We ran PBEsol on B2NP (space group No. 160) (uniaxial strain ∥ [0001]: +1.6%) (remark: without LO-TO splitting) and found that its highest-frequency Γ mode without LO–TO splitting is 951 cm-1.

When Sc2GeSiO7 (space group No. 12) (C2/m ordering, 100% unlike pairs) is calculated with SevenNet-0+D3(BJ) (machine-learned potential), the polycrystalline shear modulus in the Voigt-Reuss-Hill approximation is 56.30 GPa, the VRH-averaged elastic modulus E is 149.2 GPa, the highest Gamma-point phonon wavenumber of the calculated cell is 1056 cm-1 and the total-energy difference E − E(ordered Cm) is 0.565 meV per atom.